Computed values

Compound & Symmetry & Theory & Density [g/cc] & E$_{coh}$ [eV per atom] \\
\hline
PbBiO$_{2}$Br & Cmcm & r2SCAN+rVV10 & 8.62 & 3.95 \\